Computed values

When a freestanding (100)-oriented HfO₂ thin film 6 cation layers thick, cut from the ferroelectric orthorhombic Pca2_1 phase (polar axis c, 1×2 cell, bare, doped with 1 Al for Hf and 1 F for O per 51 Å² cell, dopants in the middle layers) is calculated with r2SCAN+rVV10 (remark: not checked against measurements; the doped film is only metastable; includes a rearrangement of a face), the solution energy per Al, taking up corundum and HF and giving off monoclinic HfO₂ and H₂O is -0.126 eV per Al and the unsigned change in vacuum-level step relative to the undoped film is 0.16 eV.